Lu<sub>2</sub>SnO [P4/nmm] by WC → computed band gap 0.0 eV
ordered In<sub>0.4</sub>Al<sub>0.6</sub>As<sub>0.2</sub>P<sub>0.8</sub> [R3m] by M08-HX → computed band gap 3.4 eV
C<sub>28</sub>H<sub>18</sub>N<sub>6</sub> [P-1], P = 1.5 GPa by rVV10 → computed band gap 0.1 eV
ordered Ba<sub>0.5</sub>Sr<sub>0.5</sub>Sc<sub>2</sub>O<sub>4</sub> [P-31m] by DD-r2SCANH → computed band gap 6.8 eV
Ti<sub>8</sub>Ru<sub>3</sub>Pd [P4/mmm] by DFT (LDA) → computed band gap 0.0 eV
BeZn3TeS3 [Amm2] by DFT-HSE06 → computed band gap 2.5 eV
C<sub>16</sub>H<sub>4</sub>Cl<sub>4</sub>N<sub>4</sub> [P-1], +1% (010) biaxial strain by HSE06+D3(BJ) → computed band gap 2.3 eV
NbRu<sub>5</sub>C<sub>4</sub> [P4/mmm] by r2SCAN+SOC → computed band gap 0.0 eV
YbPt5 [Cm], +2% biaxial strain in the (001) plane, other dimensions held by DFT-HSE06 → computed band gap 0.0 eV
AuCl<sub>3</sub> [P2<sub>1</sub>/c], P = 2 GPa by r2SCAN+D3(BJ) → computed band gap 1.4 eV
NiPd<sub>4</sub>In [Cmmm], P = 1.5 GPa by HISS (remark: doubtful: it relaxed to a cell whose proportions differ from the given one's by over 8%) → computed band gap 0.0 eV
CrRu<sub>2</sub>Pt<sub>6</sub> [C2/m], using the CrRu<sub>2</sub>Rh<sub>6</sub> cell parameters by DFT-PBEsol → computed band gap 0.0 eV